According to scalar-relativistic PBE0, an isolated pair of neutral Sb and Xe atoms (lowest electronic state found, spin-unrestricted) (remark: unlike r2SCAN's) has a number of unpaired electrons (n$_α$ − n$_β$) at r = 0.7 Å of 3.
According to r2SCAN+rVV10, the reaction GeH3C4H9(g) → GeH2C4H9* + H* (dissociative adsorption) at the two atoms of one dimer (bare Si and bare Si) on otherwise Cl-covered Si(001)-2×1 (2.36 nm² cell) has a product-state bond length of the newly formed Ge–Si bond of 2.43 angstrom and a product-state bond length of the newly formed H–Si bond of 1.49 angstrom.
According to optB88-vdW//rev-vdW-DF2, surface-bound CH$_3$Cl on aluminum-terminated RuAl(100) (remark: the same calculation in rev-vdW-DF2 missed its lab check on binding energies) has a Gibbs adsorption energy within the harmonic approximation at 200 °C and 10 Pa of 0.63 eV, a Gibbs adsorption energy within the harmonic approximation at 300 °C and 10 Pa of 0.83 eV and a Gibbs adsorption energy within the harmonic approximation at 400 °C and 10 Pa of 1.03 eV.
According to rev-vdW-DF2, the reaction SiI4* → SiI3* + I* on Si-terminated NiSi2(111) (remark: this method missed its lab check) has a transition-state energy referenced to the vapour-phase reactant of -0.88 eV.
According to ωB97X-D3(BJ), the transition state (TS) for gas-phase formation of Hf(Si(OSiH$_3$)$_3$)I3 and HI from HfI$_4$ and SiH(OSiH$_3$)$_3$ (singlet path; second reactant: a molecular model of a hydride; surface modeled: silica) (remark: another of the model's groups binds in the highest saddle, which may lie too low) has a r_H–I (forming bond) of 1.66 angstrom and a Mayer bond order (MBO) of the H–I bond being formed of 0.80.
According to optB88-vdW//r2SCAN+rVV10, the reaction Mo(NtBu)2(NMe2)2 → Mo(NtBu)2(NMe2)* + NMe2* (Mo(NtBu)2(NMe2)2 = bis(tert-butylimido)bis(dimethylamido)molybdenum) at a full inhibitor layer of trimethoxy(propyl)silane (bound by Si(nPr)(OMe)3 → SiC5H13O2* + CH2O* + ½ H2; 2.0 per nm²), less one molecule per cell, on bare W(110) surface (1.48 nm² cell) (remark: not checked against measurements; the reference layer relaxed to a lower form) has an E(adsorbed products) − E(separated reactants) of -1.58 eV.
According to transition-state theory on optB88-vdW//r2SCAN+rVV10, the reaction Ru(EtCp)2 → Ru(EtCp)* + EtCp* (Ru(EtCp)2 = bis(ethylcyclopentadienyl)ruthenium) on a-HfO$_2$ with a surface OH coverage of 6.7 per nm² (1.19 nm² cell, gas at 10 Pa) (remark: r2SCAN+rVV10 missed its lab check on sticking probabilities; crowded by its periodic images; one patch of a glass that a learned potential made; the product can fall back, so it assumes a further step that takes 1 s; the saddle may be that of another motion; with estimated vibrations) has a log10 of the site-normalised net rate (s⁻¹) at 150 °C, parallel reactions not considered of -35.1, a log10 of the site-normalised net rate (s⁻¹) at 250 °C, parallel reactions not considered of -28.8, a log10 of the site-normalised net rate (s⁻¹) at 350 °C, parallel reactions not considered of -26.1 and a log10 of the site-normalised net rate (s⁻¹) at 450 °C, parallel reactions not considered of -24.6.
At the r2SCAN + a Boltzmann size-effect model level, CsCl-type RuSi (space group Pm-3m) ((111) top surface, current in that plane and perpendicular to [10-1], single crystal with fully diffuse surfaces) (remark: not checked against measurements; its bulk resistivity comes from a calculation that missed its lab check) shows a ρ$_{film}$ (5 nm, 295 K) of 19.3 micro-ohm cm, a ρ$_{film}$ (10 nm, 295 K) of 12.7 micro-ohm cm and a ρ$_{film}$ (20 nm, 295 K) of 8.88 micro-ohm cm.